Computed values

Compound; Case; Method; Remark; Reaction energy (from the separated reactants to the adsorbed products) [eV]
clean Cu(111) surface; "reaction [C5H9O2]* + HfCp(NMe2)3 → NMe2* + [C5H9O2]Hf(C5H5)(NMe2)2* (HfCp(NMe2)3 = (cyclopentadienyl)tris(dimethylamido)hafnium) at a full inhibitor layer of pivalic acid (bound by tBuCOOH → C5H9O2* + ½ H2; 3.4 per nm²), less one molecule per cell,, 1.48 nm² supercell"; r2SCAN+rVV10; "not checked against measurements; a product has no bond to the surface, and might desorb"; -1.24
tungsten (110) surface with an ordered (2×1) oxygen adlayer in three-fold hollows at half-monolayer coverage; reaction HfCl4 → HfCl3* + Cl*, 1.13 nm² supercell; RPBE//r2SCAN+rVV10; not checked against measurements; 0.16